Calculated properties

Crystal & Case & Theory & Remark & Result \\
\hline
amorphous In-Ga-Zn-O (In:Ga:Zn = 3:1:1) & In atom (bonded to 5 O; to 6 O without the defect; 2.82 Å from the defect) at interstitial H (charge -1; as H on metal; nearest metals In at 1.8 Å, In at 2.2 Å, In at 2.8 Å, Ga at 3.6 Å and In at 3.6 Å) & r²SCAN & such values missed their lab check, which had only other elements; a learned potential made the glass; the structure isn't a minimum in HSE06; usually not the lowest form at this charge; includes a lasting rearrangement of the glass & ¹¹⁵In quadrupole coupling C_Q (eQV_zz/h) 337 MHz; η (EFG) 0.71 \\
hexagonal lanthanum oxide & interstitial bromine, in the lowest-lying minimum on its diffusion path & r²SCAN & not checked against measurements & defect relaxation volume in charge state +1 at E$_{F}$ = E$_{VBM}$ 37.6 Å3; relaxation volume in charge state +1 with the Fermi level at the conduction band minimum 37.9 Å3 \\